DFT results

## O vacancy with 2 N in place of 2 O beside it near the interface of Al2O3 on As-terminated In0.5Ga0.5As(001), 1.0 Å into the amorphous Al2O3 from interface 1, the upper As-terminated (001) face of In0.5Ga0.5As against Al2O3
r²SCAN results
remark: one site in one model; a metastable level in HSE06; the glass itself may hold the carrier; includes a wider rearrangement of the stack; the same calculation in HSE06 missed its lab check
-1/-2 CTL relative to the In$_{0.5}$Ga$_{0.5}$As VBM: 0.06 eV

## Ga vacancy (V_Ga) near the heterojunction of pseudomorphic In$_{0.5}$Ga$_{0.5}$As with InP(001), 5.2 Å into the In0.5Ga0.5As from interface 1, at a site bonded to 4 As
r²SCAN results
remark: one site in one model; a metastable level in HSE06; the defect moves or rebonds away from this site; a broken-symmetry spin state; the same calculation in HSE06 missed its lab check
0/-1 CTL relative to the In$_{0.5}$Ga$_{0.5}$As VBM: 0.16 eV